I2 Sb2 V1 in R$\bar{3}$m, no. 166; r2SCAN+rVV10 (on a learned potential's structures, which DFT didn't relax again where its forces were small, with any size correction from that potential's own relaxations) (remark: here with no correction for the supercell's size); migration barrier for I by vacancies along the easiest path 1.70 eV